Q: What does rev-vdW-DF2//r²SCAN+rVV10 give for the etch step (*O)3Si(OH) + HF(g) + HF(g) → (*O)2SiF(OH) + *OH + HF(g) (HF breaking the Si-O back bond, with a second HF as the proton's relay) on amorphous SiO2 surface with 4.1 OH nm⁻² (at a site where one Si atom starts bonded to O at 1.59, O at 1.61, O at 1.64, O at 1.65 Å, 1.45 nm² cell) (remark: not checked against measurements; one patch of a glass that a learned potential made; one site of one small amorphous model; the surface is metastable, as it has a lower form)?
A: The co-adsorption energy of both molecules before reaction (negative if bound) is -1.37 eV.